First-principles data

According to MACE-MPA-0 (machine-learned potential), TaSn2GeO8 [I-42m] (remark: doubtful: the cell and its end members may not have kept one structure) has an energy of mixing ΔE_mix (reference states: Sn3GeO8 and Ta3GeO8, both in space group I-42m) of -51.59 meV atom⁻¹.